{"compound": "gas-phase ion-pair formation e⁻ + BH2(OEt) → BH2⁻ + OEt⁺ (rearranged) + e⁻", "method": "ωB97M-V//ωB97X-D3(BJ)", "remark": "not checked against measurements; a ground state's spin is unsure", "thermochemical threshold Eth(0 K) [eV]": 12.00}
{"compound": "gas-phase ion-pair dissociation e⁻ + PHBr₂ → PBr₂⁺ + H⁻ + e⁻", "method": "B2GP-PLYP-D3(BJ)//ωB97X-D3(BJ)", "remark": "not checked against measurements", "thermochemical threshold Eth(0 K) [eV]": 10.84}
{"compound": "the gas-phase dissociative ionization e⁻ + SiMeI2 → SiI2⁺ + CH3 + 2 e⁻", "method": "r2SCAN-D4//ωB97X-D3(BJ)", "remark": "not checked against measurements", "thermochemical threshold Eth(0 K) [eV]": 10.63}
{"compound": "gas-phase negative ion formation via e⁻ + MnH₂ → MnH + H⁻", "method": "ωB97M-V//ωB97X-D3(BJ)", "remark": "not checked against measurements; a ground state's spin is unsure", "thermochemical threshold Eth(0 K) [eV]": 2.31}
{"compound": "gas-phase negative ion formation via e⁻ + HfCl₃ → HfCl₂ + Cl⁻", "method": "ωB97M-V//ωB97X-D3(BJ)", "remark": "not checked against measurements", "thermochemical threshold Eth(0 K) [eV]": 1.46}
{"compound": "the gas-phase dissociative ionization e⁻ + SnBrI → SnBr + I⁺ + 2 e⁻", "method": "r2SCAN-D4//ωB97X-D3(BJ)", "remark": "not checked against measurements", "thermochemical threshold Eth(0 K) [eV]": 13.11}
{"compound": "gas-phase EI fragmentation CH₂I₂ + e⁻ → [CH₂I]⁺ + I + 2e⁻", "method": "ωB97M-V//ωB97X-D3(BJ)", "thermochemical threshold Eth(0 K) [eV]": 10.45}
{"compound": "dissociative electron attachment to gas-phase SiFBrI yielding SiFI⁻ + Br", "method": "ωB97M-V//ωB97X-D3(BJ)", "remark": "not checked against measurements", "thermochemical threshold Eth(0 K) [eV]": 0.88}
{"compound": "the gas-phase dissociative ionization e⁻ + C2F5 → CF3⁺ + CF2 + 2 e⁻", "system": "parent molecule: pentafluoroethyl radical", "method": "PBE0-D3(BJ)//ωB97X-D3(BJ)", "remark": "not checked against measurements", "thermochemical threshold Eth(0 K) [eV]": 11.66}
{"compound": "gas-phase dissociative ionization e⁻ + 1-C6H12 → CH3CH2CH2CHCHCH2 + H⁺ + 2 e⁻", "system": "parent molecule: 1-hexene", "method": "CCSD(T)//ωB97X-D3(BJ)", "thermochemical threshold Eth(0 K) [eV]": 17.21}
{"compound": "the gas-phase dissociative ionization e⁻ + SiMe3Br → SiMe3 + Br⁺ + 2 e⁻", "method": "PBE0-D3(BJ)//ωB97X-D3(BJ)", "remark": "not checked against measurements", "thermochemical threshold Eth(0 K) [eV]": 16.00}
{"compound": "the gas-phase ion-pair formation e⁻ + SnCl3 → SnCl2⁺ + Cl⁻ + e⁻", "method": "r2SCAN-D4//ωB97X-D3(BJ)", "remark": "not checked against measurements", "thermochemical threshold Eth(0 K) [eV]": 8.26}
{"compound": "gas-phase ion-pair formation e⁻ + CH3CF=CH2 → CH2=CF⁻ + CH3⁺ + e⁻", "system": "parent molecule: 2-fluoropropene", "method": "ωB97M-V//ωB97X-D3(BJ)", "remark": "not checked against measurements", "thermochemical threshold Eth(0 K) [eV]": 12.75}
{"compound": "gas-phase EI fragmentation RhH(PF₃)₂ + e⁻ → [Rh(PF₃)₂]⁺ + H + 2e⁻", "method": "PBE0-D3(BJ)//ωB97X-D3(BJ)", "remark": "not checked against measurements", "thermochemical threshold Eth(0 K) [eV]": 10.19}
{"compound": "gas-phase ion-pair formation e⁻ + AlH2(OSiMe3) → AlH(OSiMe3)⁺ (rearranged) + H⁻ + e⁻", "method": "PBE0-D3(BJ)//ωB97X-D3(BJ)", "remark": "not checked against measurements", "thermochemical threshold Eth(0 K) [eV]": 9.23}
{"compound": "gas-phase electron-impact dissociative ionization NbF₃ + e⁻ → F⁺ + NbF₂ + 2e⁻", "method": "PBE0-D3(BJ)//ωB97X-D3(BJ)", "remark": "not checked against measurements; a ground state's spin is unsure", "thermochemical threshold Eth(0 K) [eV]": 23.01}